crystal & space group & method & energy of formation [eV/atom] \\
\hline
ordered Cd$_{0.75}$Hg$_{0.25}$Se & I$\bar{4}$2m & PET-OMAD-S (machine-learned potential) & -0.47 \\